Computed values

SnGe<sub>2</sub>F<sub>8</sub> (space group P2<sub>1</sub>/c) / HSE06 / theoretical least direct gap 5.18 eV / theoretical band gap with spin-orbit coupling 5.15 eV
CaHfB<sub>2</sub>O<sub>6</sub> (space group R-3), ion: O, by: vacancy, directions: 1 / HSE06 (on a learned potential's structures, which DFT didn't relax again where its forces were small, with any size correction from that potential's own relaxations, and in HSE06's lattice) (remark: here with no correction for the supercell's size) / migration barrier for O by vacancies along the easiest path, by HSE06 0.49 eV